Computed values

crystal & symmetry & method & V/N [Å³ per atom] \\
\hline
W$_{3}$TiS$_{6}$Te$_{2}$ & Imm2 & r²SCAN+D3(BJ) & 20 \\
Hf$_{2}$Cu$_{2}$PbSiAs$_{2}$ & P$\bar{4}$m2 & r²SCAN+SOC & 17 \\